Computed values

formula; space group; system; functional; result
triclinic AlInLi2SSe3; P1; -; rVV10; calculated smallest direct gap 2.213 eV
InAl6P7; R3m; -; HSE06; calculated smallest direct gap 2.886 eV
orthorhombic CaB4O7; Cmcm; -; LDA; calculated smallest direct gap 6.807 eV
CI3F3Si; C2/m; -; HSEsol; calculated smallest direct gap 3.600 eV
SnSc2Se4; R-3m; -; rev-vdW-DF2; calculated smallest direct gap 1.109 eV
monoclinic C5H5Br3GaN; P2_1/c; -; HSE06+D3(BJ); "calculated smallest direct gap 4.911 eV; shear modulus (Hill average) 3.95 GPa; Young's modulus (Hill average) 10.36 GPa; Poisson's ratio (Hill average) 0.312"
monoclinic AgLi2AsSeS3; Cm; (100) biaxial strain, ε = -1.2%; HSE06; "calculated smallest direct gap 2.797 eV; energy relative to the unstrained cell 1.580 meV/atom; mean in-plane stress, positive in tension -0.880 GPa"
cubic Li4HF3; Pm-3m; [111] axis strained by +1.5%, remaining dimensions unchanged; HSE06; "calculated smallest direct gap 8.531 eV; energy relative to the unstrained cell 0.549 meV/atom; uniaxial stress, positive in tension 2.137 GPa"